TM run on Al5AsP4 (Cm, no. 8), (0 1 0) surface plane, d_slab = 7.8 Å (remark: doubtful: it includes the strain energy of another functional's geometry) finished: γ_surf = 0.98 J m⁻²
DFT (r2SCAN) run on anti-ThCr2Si2-type BiLa2O2, Y substituting for Bi, sublattice concentration 1/5 finished: average distance from the dopant site to its 20 nearest neighbors = 3.894 Å, lattice volume change on a per-atom basis = 5.252 %
BEEF-vdW run on C2IrTa4 (Cmcm, no. 63) finished: D(E) averaged from about 0.4 eV below to about 0.4 eV above EF = 0.492 states/eV per atom
DFT (PBEsol) run on AsGa2P, (010)-oriented slab, film thickness ca. 14 Å, Miller–Bravais indices {11-20} in the underlying hexagonal lattice finished: IP = 4.87 eV